compound; case; method; remark; result
bare W(110); "MoCl5 adsorbed on a full inhibitor layer of aniline (bound by aniline → C6H6N* + ½ H2; 2.7 per nm²), 1.48 nm² cell, gas at 10 Pa"; transition-state theory on optB88-vdW//r²SCAN+rVV10; "not checked against measurements; the inhibitors move aside, over an unknown barrier; with estimated vibrations"; log10 θ_mol,eq (fractional, non-reactive) at 400 °C 0.0
bare TiN(100) slab; "MoCl5 adsorbed on a full inhibitor layer of octylphosphonic acid (bound by OctPO3H2 → PC8H18O3* + ½ H2; 5.0 per nm²), less one molecule per cell,, 1.78 nm² cell, gas at 10 Pa"; transition-state theory on r²SCAN+rVV10; "not checked against measurements; each molecule is taken to wait as the bound ion; the adsorbed precursor is ionized, so this holds only at about one per cell; with estimated vibrations"; log10 θ_mol,eq (fractional, non-reactive) at 400 °C -2.1
clean, unfunctionalized surface of amorphous HfO₂; (1-ethyl-1,4-cyclohexadiene)(ethylbenzene)ruthenium adsorbed, 1.19 nm² cell; transition-state theory on ωB97M-V//r²SCAN+rVV10; "not checked against measurements; one patch of a glass that a learned potential made"; "Arrhenius parameter E_a of molecular desorption at 250 °C 1.74 eV; log10 of the molecular desorption rate constant in s⁻¹ at 150 °C -2.2; log10 of the molecular desorption rate constant in s⁻¹ at 250 °C 1.8; log10 of the molecular desorption rate constant in s⁻¹ at 350 °C 4.5; log10 of the molecular desorption rate constant in s⁻¹ at 450 °C 6.4"
bare Cu(111) slab; "tricarbonyl(trimethylenemethane)ruthenium adsorbed on a full inhibitor layer of butyl(dimethylamino)dimethylsilane (bound by SiMe2(nBu)(NMe2) → SiC8H20N* + ½ H2; 1.3 per nm²), less one molecule per cell,, 1.48 nm² cell"; transition-state theory on r²SCAN+rVV10; "not checked against measurements; with estimated vibrations"; "Arrhenius parameter E_a of molecular desorption at 250 °C 1.19 eV; log10 of the prefactor of molecular desorption in s⁻¹ at 250 °C 18.1; log10 of the molecular desorption rate constant in s⁻¹ at 150 °C 3.8; log10 of the molecular desorption rate constant in s⁻¹ at 250 °C 6.6; log10 of the molecular desorption rate constant in s⁻¹ at 350 °C 8.4"
bare Ru(0001) slab; "bis(cyclopentadienyl)cobalt adsorbed on a full inhibitor layer of acetylacetone (enol) (bound by Hacac → C5H7O2* + ½ H2; 2.5 per nm²), 1.57 nm² cell, gas at 10 Pa"; transition-state theory on optB88-vdW//r²SCAN+rVV10; "not checked against measurements; with estimated vibrations"; log10 θ_mol,eq (fractional, non-reactive) at 250 °C -2.6
methylated amorphous SiO2 (a model of SiOCH), with 2.8 Si-CH3 and 1.4 OH per nm², carrying the product of O-H* + CoCp(CO)2 → O-Co(CO)2* + CpH; reaction Co(CO)2* + H2 → CoH(CO)2* + H* (with that H on an atom that held the fragment), 1.45 nm² cell; rev-vdW-DF2//r²SCAN+rVV10; "not checked against measurements; one patch of a glass that a learned potential made; the slab may have a lower form"; reaction barrier from the adsorbed state 0.45 eV